Calculated properties

Cs$_2$NiO$_3$ (Cmcm, No. 63) was studied in r²SCAN+U, where its volume equals 19.2 Å3/atom.